When Sc at the Mg position complexed with N at the O position in magnesium monoxide (space group Fm-3m, No. 225) (q = 0, C_4v) is calculated with HSE06 at r2SCAN's lattice, the N–Sc bond length at the defect is 2.000 angstrom.